First-principles data

a-InGaZnO₄, O atom (neighbours Zn at 1.89 Å (which has 5 O), Zn at 1.95 Å (3 O), In at 2.05 Å (6 O); 2.84 Å from the defect) at an O vacancy holding two H (charge 0; as two H on metals; the missing O was bonded to 3 In and 1 Zn; nearest metals In at 2.1 Å, In at 2.3 Å, Zn at 2.3 Å, In at 2.4 Å and Zn at 2.9 Å) / LAK on r2SCAN geometries (remark: such values missed their lab check; a learned potential made the glass; includes a lasting rearrangement of the glass) / nuclear quadrupole coupling constant C_Q of ¹⁷O: 4.18 MHz / asymmetry parameter of the nuclear quadrupole interaction: 0.59